Computed values

crystal, symmetry, system, method, cell parameter a [Å], cell parameter along the c axis [Å], mean dopant–neighbour distance over the 4 closest atoms [Å], ΔV/V (per-atom volumes) [%]
tetragonal ordered AlAs₀.₅Sb₀.₅, P4̄m2, "S_As, on 1 of 8 sublattice sites", GGA-PBEsol, 4.202, 5.851, 2.481, -0.699